optB86b-vdW on r²SCAN geometries predicts that Hf solute in tetragonal titanium trialuminide (I4/mmm) (rich limits set by the pure elements or spontaneous vacancies, ignoring other compounds) (remark: the same calculation in r2SCAN missed its lab check; this route is in doubt) has a Ti-rich equilibrium activation enthalpy of diffusion via V_Al, with its most stable site as the zero of energy of 2.83 eV and an activation energy for Al-vacancy-mediated diffusion at equilibrium under Al-rich conditions, referenced to the most stable site of 5.35 eV.